Calculated properties

Formula, Space group, Case, Functional, Remark, Result
bare Co(0001) slab, -, "Mo atom (in ClMoO2; bonded to 2 O and Cl, and to 2 Co of the surface) of reacted MoO2Cl2 (split into ClMoO2 (on Co) and Cl (on Co)), surface concentration Γ = 1.19 nm⁻²", r2SCAN+rVV10, other products may be lower, minimum bond distance r_min(Mo–O) 1.68 Å; Mo-O bond length (max) 1.88 Å; molybdenum–chlorine bond length 2.33 Å; min. Mo-Co bond length (to surface) 2.32 Å; maximum Mo–Co bond distance to the substrate 3.05 Å; Δz above the uppermost heavy atom of the adsorbate-free surface 2.1 Å
HfO2/GaAs(110) interface, -, Ga atom (bonded to 1 O at 1.99 Å and 3 As at 2.45 to 2.63 Å; 0.7 Å into the GaAs from the interface) in a stack, HSE06 ΔSCF, atoms' shifts narrowly missed their lab check; one small model of the interface, Ga 2p CLS vs. mean BE inside GaAs 0.41 eV
gas-phase reaction NH3 + Si(CH3)(OSiH3)3 → CH4 + Si(NH2)(OSiH3)3, -, second reactant: a molecular model of a methyl; surface modeled: a low-k organosilicate, CCSD(T)//ωB97X-D3(BJ), not checked against measurements, ΔH of reaction at 298 K -63.8 kJ/mol
one Ga atom on free-standing monolayer h-BN with a four-atom hole (one N and its three neighbours) whose 6 rim atoms are replaced by O, -, where it lands, r2SCAN+rVV10, this method missed its lab check, out-of-plane distance from the centre plane of the sheet 2.13 Å
zinc-blende AlP, -, chromium on the aluminum site (Cr_Al), DFT-r2SCAN, -, "d_min(Cr–P), q = +1 2.33 Å; off-center distance of the Cr dopant, charge state +1 0.05 Å; d_min(Cr–P), q = 0 2.37 Å; off-center distance of the Cr dopant, charge state 0 0.07 Å; d_min(Cr–P), q = -1 2.39 Å; off-center distance of the Cr dopant, charge state -1 0.01 Å"
gas-phase ion-pair dissociation e⁻ + HNSi → SiN⁺ + H⁻ + e⁻, -, parent molecule: iminosilylene, CCSD(T)//ωB97X-D3(BJ), not checked against measurements, 0 K thermochemical threshold energy 14.77 eV
Ga1 P1, F-43m, "S substituting for P at the (111) coherent twin boundary, rotation-type twin, total supercell charge +1", HSE06 on r2SCAN geometries (VASP), not checked against measurements; uncertain by about 0.005 eV from the potential step across the fault, "dopant segregation energy at the site closest to the fault plane, taken from the side of the polar fault with the lower dopant energy, negative values meaning segregation is favored -0.017 eV"
bare Mo(110), -, "surface Mo atom (bonded to H and 10 Mo; level with the adsorbate-free surface's top heavy atom; one of 2 alike) beside the adsorbed product of the step BH3 → BH2* + H*, coverage 0.89 per nm²", r2SCAN ΔSCF on r2SCAN+rVV10 geometries, "its lab check passed, but had no case like this; the product may have lower forms", binding energy E_b of the molybdenum 3d5/2 level with respect to the Fermi energy after calibration to one experimental line 227.73 eV; XPS chemical shift of Mo 3d5/2 from the substrate component -0.17 eV; initial-state contribution to the substrate-referenced molybdenum 3d5/2 binding-energy shift -0.03 eV; core-hole screening contribution to the Mo 3d5/2 BE shift relative to the substrate signal -0.14 eV
(001) facet of SnF4, -, "reaction SnCl2* + F* + SiCl4(g) → SnCl3* + SiFCl3(g) at a top Sn atom (originally bonded to 6 F), periodic surface cell, 1.65 nm² in area", rev-vdW-DF2//r2SCAN+rVV10, not checked against measurements; a state may be metastable, reaction energy for uptake of the ligand -0.13 eV
zincite (ZnO), -, "pair made of a zinc vacancy defect and fluorine on the oxygen site (v_Zn–F_O), charge 0, spin 1/2, about C1 symmetry, nucleus: O with 4 Zn at 1.95 to 1.99 Å, 3.01 Å from the atom with the most spin", r2SCAN on HSE06 geometries, -, nuclear quadrupole coupling constant of ¹⁷O -0.65 MHz; net unpaired spin inside the atomic Voronoi polyhedron 0.041 electrons
the gas-phase protolysis NiCl2 + CH3OH → Ni(CH3O)Cl + HCl, -, -, PW6B95-D3(BJ)//ωB97X-D3(BJ), the same calculation in ωB97M-V missed its lab check on transition metals' reaction enthalpies, ΔH of reaction at 298 K 52.3 kJ/mol
amorphous In-Ga-Zn oxide (In:Ga:Zn = 1:1:2), -, "O atom (bonded to 2 In, 1 Ga and 1 Zn; 3.86 Å from the defect) at interstitial H (charge -1; as H on metal; nearest metals Zn at 1.7 Å, Zn at 1.7 Å, Zn at 2.7 Å, In at 2.9 Å and Zn at 3.0 Å)", HSE06 on r2SCAN geometries, such values missed their lab check; a learned potential made the glass; usually not the lowest form at this charge, C_Q(¹⁷O) -3.16 MHz
wurtzite AlN, P63mc, "arsenic on the nitrogen site (As_N), charge +2, spin 1, about Cs symmetry, nucleus: N with 4 Al at 1.84 to 1.90 Å, 3.28 Å from the atom with the most spin, mean of 2 alike", DFT-HSE06, -, smallest-magnitude principal value of the ¹⁴N hyperfine tensor 0.77 MHz; ¹⁴N HFC principal value A_ii (second largest in magnitude) 0.83 MHz; ¹⁴N hyperfine A-tensor eigenvalue with the largest absolute value 5.26 MHz; part of the ¹⁴N hyperfine constant a_iso due to core-electron spin polarization -1.39 MHz
attack of HF in water that splits the In–N bond of [In(OH)3–NH2]⁻ (an anionic cluster modeling InN in an alkaline environment), -, "3 added explicit waters, c(etchant) = 1 mol/L, via initial addition of the new group to the metal", B3LYP-D4/C-PCM, "this method missed its lab check; the metal has fewer neighbors than in many solids, so may react far more easily than its film; the metal may hold too few waters; ωB97M-V's barriers on metals are below measured ones", G(top) − G(bottom) at 25 °C for the two points that set the ωB97M-V barrier 37.8 kJ/mol
"dissociation of CHC* into CH* and C* on Si-terminated RhSi(011) (MnP structure, lattice parameters b < a < c)", -, -, RPBE//rev-vdW-DF2, not checked against measurements, reaction energy with each species adsorbed separately 1.51 eV
hydroxylated α-cristobalite SiO2(101) with 4.9 single silanols per nm², -, "reaction O-H* + CoCp2 → O-Co(C5H5)* + CpH (first ligand exchange), slab model with a 1.63 nm² lateral cell", transition-state theory on r2SCAN+rVV10, this method missed its lab check on barriers; a higher saddle may lie on the way; a spin crossing wasn't calculated; the products lie above the transition state, "base-10 logarithm of the rate constant (s⁻¹) at 100 °C, with the adsorbed state as the initial state -1.6; base-10 logarithm of the rate constant (s⁻¹) at 200 °C, with the adsorbed state as the initial state 1.4; base-10 logarithm of the rate constant (s⁻¹) at 300 °C, with the adsorbed state as the initial state 3.3; base-10 logarithm of the rate constant (s⁻¹) at 400 °C, with the adsorbed state as the initial state 4.6"
gaseous GaH2(OH)⁻, -, "doublet, anion of: dihydrido(hydroxo)gallium", ωB97X-D3(BJ), -, E_ZPE 0.662 eV; lowest harmonic vibrational wavenumber 217 1/cm; largest harmonic wavenumber 3897 1/cm
reaction CHNC(CH3)NC* + O* → CNC(CH3)NC* + OH* on the Ni(111) surface, -, -, r2SCAN+rVV10//rev-vdW-DF2, the same calculation in rev-vdW-DF2 missed its lab check, barrier height from the separately adsorbed reactants 1.01 eV
ZnInGaO4, R3m, "La on Ga's site, ordered model, neutral, 1e20 defects/cm³", r2SCAN + T-matrix and Boltzmann transport, "this method missed its lab check; the real, disordered material conducts heat much less well", "average phonon-defect relaxation rate 1/τ at 0.5 THz, mass mismatch only 0.0057 ns⁻¹; average phonon-defect relaxation rate 1/τ at 1 THz, mass mismatch only 0.095 ns⁻¹; average phonon-defect relaxation rate 1/τ at 1.5 THz, mass mismatch only 0.57 ns⁻¹; average phonon-defect relaxation rate 1/τ at 2 THz, mass mismatch only 2.0 ns⁻¹; average phonon-defect relaxation rate 1/τ at 3 THz, mass mismatch only 4.7 ns⁻¹; average phonon-defect relaxation rate 1/τ at 4 THz, mass mismatch only 36 ns⁻¹"
C1 Si1, P63mc, "titanium replacing silicon at the carbon-core 90° Shockley partial basal dislocation, 4H polytype, Burgers vector 1/3⟨1-100⟩, line along ⟨11-20⟩, glide plane (0001), core structure: glide set, with the single-period reconstruction, one defect per 12.3 Å of line", DFT-r2SCAN, -, "shortest interatomic distance from Ti in the bulk crystal (charge state 0) 2 Å; q_Löwdin(Ti), bulk, defect charge 0 1.18 e; bulk defect relaxation volume (q = 0) 5.3 Å³"
gaseous [Al(SiMe3)3]2, -, -, PBE0-D3(BJ), -, dipole moment 0.01 D; E(HOMO) -5.84 eV; computed ε_LUMO − ε_HOMO 4.47 eV; ZPE 1769.7 kJ/mol; standard molar entropy S°_m(298 K) 1132 J/(mol K); harmonic IR peak position of the most intense band 853 1/cm
an isolated pair of neutral Ar and Mn atoms, -, "lowest electronic state found, relative to the separate atoms", scalar-relativistic PBE0, not checked against measurements, interaction potential at an internuclear distance of 0.2 Å 8611.8 eV; interaction potential at an internuclear distance of 0.25 Å 5416.7 eV; interaction potential at an internuclear distance of 0.3 Å 3548.9 eV; interaction potential at an internuclear distance of 0.35 Å 2404.4 eV; interaction potential at an internuclear distance of 0.4 Å 1672.7 eV; interaction potential at an internuclear distance of 0.45 Å 1201.4 eV
ferroelectric orthorhombic HfO2, -, "pair made of a hydrogen interstitial and silicon on the hafnium site (H_i–Si_Hf), charge -1, C1 symmetry, local vibrational mode: the 6th highest of 6, mainly a stretch of O-Si", DFT-r2SCAN, "its lab check passed, but had no case like this; may lie within the host's longitudinal optical band", ²⁸Si→³⁰Si isotope shift of the harmonic frequency for the defect's Si atom -8.6 1/cm; change in harmonic vibrational frequency on ¹⁸O labelling of one ¹⁶O lying 1.67 Å from the Si of the defect -25.1 1/cm
loss of the N(CH3)2 ligand from Al(N(CH3)2)F2* to form AlF2* and N(CH3)2* on the Al-terminated (100) surface of RuAl, -, -, r2SCAN+rVV10//rev-vdW-DF2, the same calculation in rev-vdW-DF2 missed its lab check, activation barrier relative to the adsorbed reactant 1.53 eV; E_TS relative to the gas-phase reactant -1.71 eV